At the AM05 level, FeCoNi2 in I-4m2, no. 119 shows a density of states within about 0.2 eV of the Fermi energy of 1.097 states/eV per atom, a mean carrier speed at the Fermi energy of 2.465 10⁵ m/s, an electron spin polarization in an energy window around E_F of -68.18 % and a max. atomic spin moment m_s of 2.617 Bohr magnetons. According to LAK, Ni3Au3InSn in Pmm2, no. 25 has a density of states within about 0.2 eV of the Fermi energy of 0.636 states/eV per atom, an electron spin polarization in an energy window around E_F of -40.96 % and a max. atomic spin moment m_s of 0.920 Bohr magnetons. At the PBEsol level, HfZrTiN3 in P3m1, no. 156 (+2% uniaxial strain along [0001]) shows a density of states within about 0.2 eV of the Fermi energy of 0.342 states/eV per atom, a total energy per atom referenced to zero strain of 4.313 meV atom⁻¹ and a σ_uniaxial (tensile > 0) of 6.638 GPa. At the PBE level, RuCoGaAl in P4mm, no. 99 shows a density of states within about 0.2 eV of the Fermi energy of 0.600 states/eV per atom and a mean carrier speed at the Fermi energy of 3.549 10⁵ m/s. At the PBEsol+SOC level, an atomically thin sheet of InNbS3 (remark: doubtful) shows a density of states within about 0.2 eV of the Fermi energy of 0.365 states/eV per atom. At the PBE level, SnPtTe4 in P2/m, no. 10 (+1.2% uniaxial strain along [010]) shows a density of states within about 0.2 eV of the Fermi energy of 0.352 states/eV per atom, a total energy per atom referenced to zero strain of 0.996 meV atom⁻¹ and a σ_uniaxial (tensile > 0) of 0.828 GPa. At the PBE level, Ru2RhCo in P2/m, no. 10 (+2.25% shear strain between [100] and [010]) shows a density of states within about 0.2 eV of the Fermi energy of 1.274 states/eV per atom, a mean carrier speed at the Fermi energy of 4.211 10⁵ m/s, a total energy per atom referenced to zero strain of 3.805 meV atom⁻¹ and a shear stress σ_s of 4.019 GPa. At the PBE+D3(BJ) level, SnMoSe4 in P-6m2, no. 187 shows a density of states within about 0.2 eV of the Fermi energy of 0.298 states/eV per atom, a Drude plasma energy ħω_p averaged over directions of 1.815 eV, a Drude ħω_p (ab-plane component) of 2.123 eV, a c-axis unscreened plasma energy of 0.929 eV, a bulk resistivity × MFP, directional mean of 45.97 10⁻¹⁶ Ω m² and a ρ_0λ within the basal plane of 33.48 10⁻¹⁶ Ω m².